RPBE//rev-vdW-DF2 predicts that the reaction MoO2Cl2* + Al* → MoO2Cl* + AlCl* on Mo(321) (remark: this method puts whole depositions too far uphill) has a reaction energy with each species adsorbed separately of -0.23 eV.